DFT results

Calculations on β-NiZn (Pm-3m) (-3.6% uniaxial strain along [001]) with r²SCAN yield a frequency of the lowest Γ-point optical mode (negative values denote imaginary frequencies) of 241.4 cm⁻¹.
With PBEsol, we obtain for Mg2GeSiO6 (R3) a frequency of the lowest Γ-point optical mode (negative values denote imaginary frequencies) of 240.1 cm⁻¹, a mean high-frequency relative permittivity of 3.450, a directionally averaged long-wavelength refractive index of 1.857 and an extraordinary minus ordinary refractive index of -0.075.
With PBE, we obtain for CdCuO2 (cadmium copper oxide) (P-4m2) a frequency of the lowest Γ-point optical mode (negative values denote imaginary frequencies) of 138.2 cm⁻¹.
Calculations on β-molybdenum digermanide (I4/mmm) (+1% biaxial strain in the (001) plane) with PBEsol yield a frequency of the lowest Γ-point optical mode (negative values denote imaginary frequencies) of 185.1 cm⁻¹.
Calculations on CsPbBr2Cl (P4/mmm) (+2% biaxial strain in the (110) plane, other dimensions held) with LDA yield a frequency of the lowest Γ-point optical mode (negative values denote imaginary frequencies) of -38.22 cm⁻¹.
Calculations on LaCoAgSi2 (lanthanum cobalt silver silicide) (I-4m2) with PET-OMat-S (machine-learned potential) yield a frequency of the lowest Γ-point optical mode (negative values denote imaginary frequencies) of 113.1 cm⁻¹.
With rigid-ion Morse (force field), we obtain for titanium orthosilicate (TiSiO4) (Cmmm) (-0.75% biaxial strain in the (010) plane) a frequency of the lowest Γ-point optical mode (negative values denote imaginary frequencies) of 91.14 cm⁻¹.
With PBE, we obtain for the Hf-Zr compound HfZr (P-6m2) a frequency of the lowest Γ-point optical mode (negative values denote imaginary frequencies) of 84.61 cm⁻¹.
With PBE, we obtain for cubic cesium antimonide (+2.4% biaxial strain in the (110) plane) a frequency of the lowest Γ-point optical mode (negative values denote imaginary frequencies) of 24.56 cm⁻¹.
Calculations on Hg2BiCl (mercury bismuth chloride) (R3m) with MACE-MPA-0 (machine-learned potential) yield a frequency of the lowest Γ-point optical mode (negative values denote imaginary frequencies) of -30.63 cm⁻¹.
With PET-MAD-S 1.6 (machine-learned potential), we obtain for Te2MoS9 (Cmmm) a frequency of the lowest Γ-point optical mode (negative values denote imaginary frequencies) of -288.5 cm⁻¹.
Calculations on ZrNb5CN5 (P3m1) with PET-OMat-S (machine-learned potential) yield a frequency of the lowest Γ-point optical mode (negative values denote imaginary frequencies) of 78.51 cm⁻¹.